Calculated properties

Ag3SnF8 in C222
functional: r2SCAN meta-GGA
Ag 4d projected DOS at the Fermi level (states/eV per Ag atom): 1.15
Sn 5s projected DOS at the Fermi level (states/eV per Sn atom): 0.005
Sn 5p projected DOS at the Fermi level (states/eV per Sn atom): 0.004
F 2p projected DOS at the Fermi level (states/eV per F atom): 0.20

K4HgPu3O12 in Im-3m
functional: r2SCAN meta-GGA
heat of formation: -2.32 eV atom⁻¹

LiAlCr4S8 in F-43m
functional: r2SCAN meta-GGA
largest spin magnetic moment in an atom-centered sphere: 2.74 μB
stabilization energy of the best altermagnetic state over the best competing magnetic state: -34 meV per magnetic atom

SrGaGe2 in P-3m1
functional: r2SCAN meta-GGA
Ge 4p orbital occupancy per atom: 3.2
Ge 4p-band center vs. EF (occupied states): -2.98 eV

Ba9Y2Si6O24 in R-3
functional: r²SCAN shifted to the HSE06 gap
ordinary refractive index at 589 nm: 1.79
refractive index nc at 589 nm: 1.81

C10H15N3OS in P-1
functional: HSE06 hybrid DFT
calculated minimum vertical gap between the valence and conduction bands: 4.20 eV
calculated SOC-corrected band gap: 4.11 eV

La2Ir3Al5 in Ibam
functional: r2SCAN meta-GGA
calculated electronic band gap: 0.00 eV

CaCu2GaAl in Imm2
functional: r2SCAN meta-GGA
perceptual lightness L*: 85
a*: -5
yellowness (b*): 17
CIELAB chroma: 18

SrNiGeSi2 in I4mm
functional: r2SCAN meta-GGA
Sr 4d projected DOS at the Fermi level (states/eV per Sr atom): 0.15
Ni 3d projected DOS at the Fermi level (states/eV per Ni atom): 0.33
Ge 4s projected DOS at the Fermi level (states/eV per Ge atom): 0.020
Ge 4p projected DOS at the Fermi level (states/eV per Ge atom): 0.34
Si 3p projected DOS at the Fermi level (states/eV per Si atom): 0.24

Ti4GaC3 MAX phase
functional: r2SCAN meta-GGA
⟨ε2^inter⟩ (800–2500 nm): 26

PdAuF6 in P-1
functional: r2SCAN meta-GGA
volume: 13.7 Å³/atom

C9H17NO2 in P-1
functional: r²SCAN+rVV10
Vzz at the N nucleus: -5.02 ×10²¹ V/m²
ηQ(N): 0.42
N NQCC (absolute value): 2.48 MHz
highest NQR transition frequency for N: 2.12 MHz

CuTi2O2(PO4)2 in P21/c
functional: r2SCAN meta-GGA
on-site magnetic moment m_Cu: 0.70 μB

Fe2NbIn in P4/mmm
functional: r2SCAN meta-GGA
real part of the dielectric function at 633 nm: 0.77
imaginary dielectric function ε2(633 nm): 31

Zr4C3 in C2/m
functional: r2SCAN meta-GGA
perceptual lightness L*: 70
a*: 1
yellowness (b*): 2
CIELAB chroma: 3

Mg4CuZn in I422
functional: r2SCAN meta-GGA
avg. Bader vol. (Mg): 10.2 Å3
avg. Bader vol. (Cu): 34.9 Å3
avg. Bader vol. (Zn): 35.5 Å3